Calculated properties

- CF4 adsorbed on fluorinated monoclinic ZrO2(-111), with 18.0 F per nm², coverage 0.75 per nm², intact: r2SCAN+rVV10 (remark: the surface is metastable, as it has a lower form) d_min(F_ads···Zr_surf), nonbonded 3.03 Å, largest change in C-F bond length on adsorption 0.023 Å